Simulation summary

octafluorocyclobutane adsorbed on fluorinated rutile SnO2(110), with 4.7 terminal F and 4.7 bridging F per nm², coverage 0.78 per nm², intact by r²SCAN+rVV10 → Bader charge on the adsorbate (net, positive for electron loss) -0.01 e, VL shift upon adsorption -0.20 eV
CH3NC(CH3)NCH on Co/Si-terminated CoSi2(110) by rev-vdW-DF2 → Bader charge on the adsorbate (net) -1.85 e, Δφ on adsorption at 1.21 nm² per adsorbate -0.93 eV, wavenumber of the stiffest harmonic adsorbate mode 3050 cm^-1